{"formula": "clean MgO(100) surface", "case": "top Mg atom (originally bonded to 5 O), 1.41 nm² cell", "xc": "r²SCAN+rVV10", "Bader charge of the Mg atom [e]": 1.74, "shortest magnesium–surface bond length [Å]": 2.08}
{"formula": "wurtzite BeO", "sg": "P6_3mc, no. 186", "case": "magnesium interstitial defect", "xc": "DFT-r2SCAN", "remark": "the guest may have taken a host atom's site; this charge state isn't settled; may be far off, from a poor partition", "Bader charge on Mg for defect charge state q = -1 [e]": 1.70, "Bader charge on Mg for defect charge state q = -2 [e]": 1.70}
{"formula": "clean GaN(0001) surface with gallium adatoms in a (2×2) arrangement", "case": "neutral Mg atom on Ga's site, 1.05 nm² cell", "xc": "r²SCAN+rVV10", "remark": "the polar slab has an unscreened field", "Bader charge of the Mg atom (in an adatom's place) [e]": 1.16, "Bader charge of the Mg atom (in the top atomic layer (a site that bears an adatom)) [e]": 1.67, "Bader charge of the Mg atom (in the top atomic layer (a threefold site)) [e]": 1.69, "Bader charge of the Mg atom (in the third atomic layer) [e]": 1.69, "Bader charge of the Mg atom (in the fifth atomic layer) [e]": 1.70}